First-principles data

[DFT-LDA] WHf (Pm-3m, No. 221): cell volume per atom = 17.4 Å³/atom
[AM05] Sc4IrPtGa2 (R-3m), -0.8% biaxial strain in the (0001) plane: computed VBM–CBM gap = 0.00 eV
[DFT (PBEsol)] Al2Ga3BN6 (Cm, No. 8), at p = 2 GPa: hole effective mass (harmonic mean over directions) = 0.785 m_e
[MACE-MPA-0 (machine-learned potential)] CuLi2TlO2 (I4mm, No. 107): cell volume per atom = 12.8 Å³/atom